Crystal & Symmetry & System & experiment & Method & Result \\
\hline
Ga2AlN3 & P3m1, trigonal & P3m1 ordered phase, 33% dissimilar pairs & - & DFT-LDA & lattice parameter a 3.130 Å; c-axis lattice parameter 15.24 Å; density 5.352 g/cm3; average nearest-neighbor distance ⟨d_NN⟩ 1.902 Å \\
Hf3Al3C5 & P6_3/mmc, hexagonal & biaxially strained by -0.5% in the (0001) plane & - & DFT (PBEsol) & lattice parameter a 3.291 Å; c-axis lattice parameter 27.33 Å; density 8.765 g/cm3; average nearest-neighbor distance ⟨d_NN⟩ 2.116 Å; minimum first-shell distance around C 1.900 Å; longest C bond length in the first coordination shell 2.329 Å \\
CdZn2Te3 & P3m1, trigonal & -2% uniaxial strain parallel to [1-100] & - & DFT (PBE) & lattice parameter a 4.408 Å; c-axis lattice parameter 11.04 Å; density 5.517 g/cm3; average nearest-neighbor distance ⟨d_NN⟩ 2.697 Å; minimum first-shell distance around Cd 2.803 Å; longest Cd bond length in the first coordination shell 2.845 Å \\
HfRh3 & Pm-3m & at 8 GPa & HfRh3 (Cu3Au type, Pm-3m) at ambient pressure: a = 3.916 Å & r2SCAN meta-GGA & lattice parameter a 3.873 Å; density 13.93 g/cm3; average nearest-neighbor distance ⟨d_NN⟩ 2.738 Å; minimum first-shell distance around Hf 2.738 Å; longest Hf bond length in the first coordination shell 2.738 Å; relative volume change -3.026 % \\